With BEEF-vdW, we obtain for ReS₂Te₂W [No. 8] (at 6 GPa) a density of states within about 0.4 eV of the Fermi level of 0.226 states/eV per atom.
Calculations on NbSe₇Sn₃Te [No. 156] with rev-vdW-DF2 yield a density of states within about 0.4 eV of the Fermi level of 0.569 states/eV per atom.
With r²SCAN+D3(BJ), we obtain for MoSe₂Te₂Ti [No. 12] a density of states within about 0.4 eV of the Fermi level of 0.629 states/eV per atom.
Calculations on Gd4SnPTe2 [P2/m] (P2/m order with 46% unlike pairs) with HSE06 yield a density of states within about 0.4 eV of the Fermi level of 0.249 states/eV per atom, a spin polarisation near the Fermi level of 26.60 % and a largest spin moment on one atom of 7.100 μB.
With v2-sregTM, we obtain for AuCsTe₃U [No. 63] (+1.2% biaxial strain in the (010) plane) a density of states within about 0.4 eV of the Fermi level of 0.442 states/eV per atom, a spin polarisation near the Fermi level of 95.50 % and a largest spin moment on one atom of 2.186 μB.
Calculations on C₃GePb₈ [No. 156] (+1% biaxial strain in the (0001) plane, other dimensions held) with r²SCAN+rVV10 yield a density of states within about 0.4 eV of the Fermi level of 0.400 states/eV per atom, an energy relative to the unstrained cell of 1.364 meV/atom and a mean in-plane stress, positive in tension of 1.071 GPa.
Calculations on AgInIrMg [No. 111] with PBEsol yield a density of states within about 0.4 eV of the Fermi level of 0.349 states/eV per atom and an energy relative to the F-43m order of -5.068 meV/atom.
With vdW-DF-cx, we obtain for RhTi₄Zn [No. 129] (at 4 GPa) a density of states within about 0.4 eV of the Fermi level of 0.723 states/eV per atom.
With HISS, we obtain for AuCu3-type Ga₃Lu (on the lattice of UGa3) a density of states within about 0.4 eV of the Fermi level of 0.376 states/eV per atom.
Calculations on ordered Hf₀.₂₅Zr₀.₂₅Ti₁.₅Mn [No. 139] (at 20 GPa) with PBEsol (remark: doubtful: the average over energy may be far from the value at the Fermi level itself, and can even change the other way) yield a density of states within about 0.4 eV of the Fermi level of 1.093 states/eV per atom.
With PBEsol, we obtain for Co₄Ni₂Pd₅Pt [No. 1] (P1 order with 40% unlike pairs) a density of states within about 0.4 eV of the Fermi level of 1.175 states/eV per atom, a spin polarisation near the Fermi level of -63.25 % and a largest spin moment on one atom of 1.964 μB.
With HSE06, we obtain for AlC₂Cr₂Ti [No. 194] a density of states within about 0.4 eV of the Fermi level of 0.221 states/eV per atom, a spin polarisation near the Fermi level of -6.58 % and a largest spin moment on one atom of 2.345 μB.
Calculations on ZrPtS4 [I41md] with GFN1-xTB (tight binding) yield a density of states within about 0.4 eV of the Fermi level of 0.528 states/eV per atom.
Calculations on Zr3As4 [I-43d] (-2.4% uniaxial strain along [001], other dimensions held) with r2SCAN yield a density of states within about 0.4 eV of the Fermi level of 0.211 states/eV per atom, an energy relative to the unstrained cell of 8.115 meV/atom and a uniaxial stress, positive in tension of -5.674 GPa.
With PBEsol, we obtain for GaIn₆N₆Sb [No. 160] a density of states within about 0.4 eV of the Fermi level of 0.139 states/eV per atom.
Calculations on CN₂V₂W [No. 139] with r2SCAN yield a density of states within about 0.4 eV of the Fermi level of 0.768 states/eV per atom.
Calculations on ordered TaW₀.₅Mo₀.₅Se₄ [No. 187] (+0.8% uniaxial strain along [11-20]) with rev-vdW-DF2 yield a density of states within about 0.4 eV of the Fermi level of 0.382 states/eV per atom, an energy relative to the unstrained cell of 0.587 meV/atom and a uniaxial stress, positive in tension of 1.182 GPa.
Calculations on Bi₃CrS₂Se₆ [No. 12] with r²SCAN+rVV10 yield a density of states within about 0.4 eV of the Fermi level of 0.514 states/eV per atom, a spin polarisation near the Fermi level of 14.30 % and a largest spin moment on one atom of 2.842 μB.
With HSEsol, we obtain for AgAu₃Pd₂₀ [No. 139] a density of states within about 0.4 eV of the Fermi level of 0.973 states/eV per atom.
Calculations on Mo₂Se₁₀Sn₂V [No. 164] (on the lattice of Sn2VMo2S10) with rVV10 yield a density of states within about 0.4 eV of the Fermi level of 0.516 states/eV per atom, a spin polarisation near the Fermi level of 19.52 % and a largest spin moment on one atom of 1.178 μB.
With TASK, we obtain for B₆In₂N₅P₃ [No. 156] a density of states within about 0.4 eV of the Fermi level of 0.046 states/eV per atom.
Calculations on HfMo2S8 [C2/m] with r²SCAN-L yield a density of states within about 0.4 eV of the Fermi level of 0.210 states/eV per atom.
With LDA, we obtain for CrO₄Sc [No. 141] (spins alternating (001) planes) a density of states within about 0.4 eV of the Fermi level of 0.437 states/eV per atom and a largest spin moment on one atom of 0.734 μB.
Calculations on CoSiV [No. 62] with vdW-DF-cx yield a density of states within about 0.4 eV of the Fermi level of 0.734 states/eV per atom.
Calculations on Pt₉RuW₂ [No. 123] with PBEsol+SOC yield a density of states within about 0.4 eV of the Fermi level of 1.137 states/eV per atom.
With PBEsol, we obtain for In₂MgSiSn₂ [No. 72] a density of states within about 0.4 eV of the Fermi level of 0.392 states/eV per atom.
Calculations on alpha-SiZr [No. 62] with r2SCAN yield a density of states within about 0.4 eV of the Fermi level of 0.286 states/eV per atom.
With r2SCAN, we obtain for Co₃NiSi₄Zr₄ [No. 121] (+0.5% biaxial strain in the (001) plane) a density of states within about 0.4 eV of the Fermi level of 0.811 states/eV per atom, a spin polarisation near the Fermi level of -46.29 % and a largest spin moment on one atom of 0.813 μB.
Calculations on Bi₂O₈PdPt [No. 10] with rMS-RPBEl yield a density of states within about 0.4 eV of the Fermi level of 0.334 states/eV per atom.
With PBEsol, we obtain for Fe2Rh8Zn2SnPb3 [I4/mmm] (+1.6% uniaxial strain along [001]) a density of states within about 0.4 eV of the Fermi level of 0.680 states/eV per atom, a spin polarisation near the Fermi level of -53.04 %, a largest spin moment on one atom of 3.160 μB, an energy relative to the unstrained cell of 1.296 meV/atom and a uniaxial stress, positive in tension of 1.756 GPa.
Calculations on AgAl₃Ni₈ [No. 187] with r2SCAN (remark: doubtful: the average over energy may be far from the value at the Fermi level itself, and can even change the other way) yield a density of states within about 0.4 eV of the Fermi level of 0.845 states/eV per atom.
With PBEsol, we obtain for Co₅FePt₆ [No. 71] a density of states within about 0.4 eV of the Fermi level of 1.494 states/eV per atom, a spin polarisation near the Fermi level of -56.19 % and a largest spin moment on one atom of 2.998 μB.